Computed values

| compound | symmetry | system | method | result |
|---|---|---|---|---|
| tetragonal BiTi2Sc2Sb | I4mm, no. 107 | neutral Sb-site vacancy (V_{Sb}), 30 atoms/cell | WC | DOS near E_F (about ±0.4 eV) 1.238 states/eV per atom |
| tetragonal Co2CuTe4 | I41/amd, no. 141 | neutral Cu antisite on the Co site (Cu_{Co}), 28 atoms per supercell, pure elements as reference | r²SCAN+rVV10 | defect formation enthalpy ΔH_f 0.91 eV |